Calculated properties

Compound & Space group & System & Functional & Remark & EA [eV] \\
\hline
strontium molybdenum oxide (Sr3MoO6) & R-3, no. 148 & (21-34) slab, outermost layer Sr, subsurface SrO6, Sr and 2 Mo, from the bulk band edges & DFT (r2SCAN) & - & 2.10 \\
samarium magnesium hydride (SmMg2H7) & P41212, no. 92 & (001) slab, outermost layer H, subsurface half a layer of H, Mg and SmH3, from the bulk band edges & DFT (r2SCAN) & 4f levels left out & 3.20 \\